DFT results

ωB97X-D3(BJ) gives gaseous Ni(CO)2(NCMe)⁺ (doublet, rearranged, cation of: (acetonitrile)dicarbonylnickel) a smallest Ni–C separation of 1.916 Å and a Ni–N separation of 1.942 Å.